HSE06 gives LaV2ReO10 (I4/m) a theoretical band gap of 4.31 eV.
r²SCAN predicts that Ra4CuAsS3 (No. 129) has a net magnetization of 0.00 μ_B/atom.
RPBE predicts that the (010) facet of TaNi4Pb (No. 63) has a H adsorption energy (RPBE) of -0.08 eV.
r²SCAN+rVV10 gives tetragonal Sr2MgWO6 a mass density of 6.50 g/cm³, an E_hull (compound itself excluded from the hull) of -58 meV atom⁻¹ and a cohesive energy of 6.20 eV per atom.
PBEsol predicts that Ti5CuSb3 (No. 193) has a cell volume per atom of 17.0 A^3/atom.
r²SCAN gives HfTiSi4 (Amm2) a mass density of 6.17 g/cm³, a cohesive energy of 5.50 eV per atom and a density of states at the Fermi level of 0.188 per eV per atom.
r²SCAN gives Fe2OsIr (No. 225) a mass density of 15.53 g/cm³, an E_hull (compound itself excluded from the hull) of 108 meV atom⁻¹, a cohesive energy of 6.14 eV per atom and a density of states at the Fermi level of 0.46 per eV per atom.
r²SCAN predicts that TiTa2Sn2C2 (No. 164) has a ΔHf of -0.47 eV per atom.
HSE06 predicts that KTaMoO6 (Cc) has a theoretical smallest direct gap of 3.71 eV, a theoretical band gap with SOC of 3.61 eV, a mass density of 4.79 g/cm³ and an E_hull (compound itself excluded from the hull) of 13 meV atom⁻¹.
r²SCAN gives the (0001) surface of Ti6N7 (P-3m1) a work function of 6.83 eV.
r²SCAN+rVV10 predicts that BaTa26W20As4 (No. 123) has a shear modulus μ of 71 GPa and a Young's modulus of 189 GPa.
r²SCAN gives the (0001) facet of TaWSi (No. 189) (remark: on the Ta3Si side of (0001), next to Ta) an Ea(CH4(g) dissociative adsorption, r2SCAN) of 0.26 eV, a dissociation barrier of adsorbed CH4 (r2SCAN) of 0.52 eV, an ETS(CH4 dissociation, r²SCAN) of 0.26 eV and a DFT-r2SCAN energy of side-by-side CH4 dissociation products of -1.14 eV.
r²SCAN gives YUO4 (No. 70) a largest site-resolved magnetic moment of 0.89 Bohr magnetons, a magnetization of 0.15 T and a ferromagnetic stabilization energy relative to the lowest competing magnetic order of 2 meV per magnetic atom.
r²SCAN predicts that CsSc3Th2Se6 (No. 164) has a theoretical band gap of 0.00 eV.
r²SCAN+rVV10 gives CsNi4Ge3 (No. 123) a B0 of 65 GPa.
HSE06 gives orthorhombic Ca2Sn a theoretical band gap of 0.39 eV. Experimentally, it has a band gap of 0.9 eV (298 K).